| Formula | System | Functional | Remark | Result |
|---|---|---|---|---|
| SiO₂(101) (α-cristobalite, 4.9 single silanols/nm²) | reaction O-H* + SiCl4 + NH3 → O-SiCl3* + NH3·HCl (first ligand exchange), 1.63 nm² supercell | HSE06-D3(BJ)//r²SCAN+rVV10 | - | calculated gap of the thin slab with its surface states (before the step) 7.75 eV; highest occupied level of the slab (before the step, relative to vacuum) -9.19 eV; lowest unoccupied level of the slab (before the step, relative to vacuum) -1.44 eV |
| H-terminated Si(110) (one H per surface Si atom) | etch step H2O2(g) → H2O (near the surface, with no covalent bond to it) + O (on the site's own Si and its neighbour Si), with the surface's Si-Si (the named bond) parted (the first reaction of H2O2 near the Si-Si chain bond of (*Si)(*SiH)2Si(OH)), 1.25 nm² surface cell | HSE06-D3(BJ)//r²SCAN+rVV10 | its k-points omit Γ, so the gap may be too wide | calculated gap of the thin slab with its surface states (before the step) 2.51 eV; highest occupied level of the slab (before the step, relative to vacuum) -5.63 eV; lowest unoccupied level of the slab (before the step, relative to vacuum) -3.12 eV; calculated gap of the thin slab with its surface states (with the products adsorbed) 2.48 eV |